Simulation summary

crystal	symmetry	case	functional	remark	result
TiN	Fm$\bar{3}$m	self-supporting film (orientation (111), thickness 1.1 nm), 9 atomic layers, both faces Ti-terminated	PBEsol on rescaled r2SCAN geometries	not checked against measurements	per-atom excess energy E$_{exc}$ vs. bulk (0 K, extra atoms vs. Ti metal) 0.201 eV/atom; E$_{excess}$/A$_{nominal}$ at 0 K (surplus atoms vs. metallic Ti) 1.89 J/m^2
o-HfO$_2$ (Pca2₁, polar)	-	(001) film at 0% biaxial strain, single domain, axis 1 the long one and 3 along the polarization as counted from fluorite	DFT-PBEsol	not checked against measurements	piezoelectric stress coefficient e$_{33}$ -1.34 C m⁻²; piezoelectric stress coefficient e$_{31}$ -1.53 C m⁻²; piezoelectric stress coefficient e$_{32}$ -1.40 C m⁻²; piezoelectric stress coefficient e$_{15}$ -0.23 C m⁻²; piezoelectric stress coefficient e$_{24}$ 0.68 C m⁻²
the reaction PFO* → PF* + O* on Rh(211)	-	-	harmonic transition-state theory on rev-vdW-DF2	this method missed its lab check on barriers; the barrier may be too low, as DFT didn't follow the whole path	log10 k$_{fwd}$ (s⁻¹) at 200 °C 4.4; log10 k$_{fwd}$ (s⁻¹) at 300 °C 5.8; log10 k$_{fwd}$ (s⁻¹) at 400 °C 6.8; lg(k$_{rev}$/s⁻¹) at 300 °C, site-normalised, unit coverages 1.8
interfacial Mg in the Rh(111)/Al$_2$O$_3$(0001) coincidence interface (alpha polymorph of Al$_2$O$_3$, Al-terminated)	-	one solute atom per 0.75 nm², matched at 3:1 surface cells, rotated by 30°, Al2O3 strained by -2.2% and -2.2%	RPBE	the same calculation in r2SCAN missed its lab check; an idealized interface, with no sites tried inside the Al2O3; the cell's two interfaces act on each other across the thin layer; a lower structure may exist; a lower, rearranged form isn't counted	change in ideal work of separation per segregant atom, Rice-Wang thermodynamic model, segregant on the Rh fracture surface (negative if embrittling) -0.07 eV
reaction Ru(Me-amd)(CO)* → Ru(Me-amd)* + CO* on Al-terminated RuAl(100)	-	Me-amd: N,N'-dimethylacetamidinate	RPBE//rev-vdW-DF2	this method puts whole depositions too far uphill	energy of reaction with all species adsorbed separately 2.03 eV
coincidence interface of Si-terminated CoSi2(111) with Al-terminated α-Al2O3(0001)	-	matched at 7:4 surface cells, rotated by 19.1°, Al2O3 strained by 4.5% and 4.5%	DFT (r2SCAN)	this method missed its lab check; an idealized interface; the partner is strained, as a thick film wouldn't be; a thicker oxide gives another form and work of separation	W$_{sep}$, each face keeping its interfacial atoms 0.87 J/m^2
the gas-phase dissociative ionization e⁻ + BMe(OiPr) → B(OiPr)⁺ + CH3 + 2 e⁻	-	-	B2GP-PLYP-D3(BJ)//ωB97X-D3(BJ)	not checked against measurements	0 K thermochemical threshold energy 10.79 eV
wurtzite Al$_{0.67}$Sc$_{0.33}$N with Ca on 4.17% of the cation sites and O on 4.17% of the anion sites	-	stress-free, one quasi-random Al30Sc16Ca2N46O2 cell	DFT (LDA)	-	c-axis longitudinal speed of sound under open-circuit conditions 8.34 km s⁻¹